Computed values

| compound | symmetry | system | method | remark | result |
|---|---|---|---|---|---|
| triclinic Na$_{4}$TeO$_{5}$ | P$\bar{1}$ | - | PBEsol | - | electron effective mass 0.43 m_0 |
| cubic Ta$_{3}$Ag | Pm$\bar{3}$n | - | PBEsol | - | volume 17.4 Å^3/atom |
| orthorhombic Ga$_{3}$AlAsP$_{2}$Sb | Amm2 | - | r2SCAN | doubtful | hole effective mass (harmonic mean over directions) 0.294 m_0 |
| SnGeGaSb3Te8 | Pm | - | PBE+D3(BJ) | - | volume 28.9 Å^3/atom |
| tetragonal MgZnPb$_{2}$Sb$_{4}$ | I$\bar{4}$ | - | MACE-MPA-0 (machine-learned potential) | - | bulk modulus B$_{0}$ 41 GPa |
| rhombohedral Mg$_{2}$CaHgSe$_{4}$ | R3m | - | PBE | - | volume 23.3 Å^3/atom |
| TaMnRuAl | F-43m | -1.5% biaxial strain in the (001) plane | PET-OMat-S (machine-learned potential) | - | strain energy per atom 6.202 meV per atom; average of the two in-plane principal stresses (tension taken as positive) -4.649 GPa |
| In4C2Ge | R3m | - | rev-vdW-DF2 | - | density of electronic states g(E) within roughly 0.2 eV on either side of the Fermi level 0.306 states/eV per atom |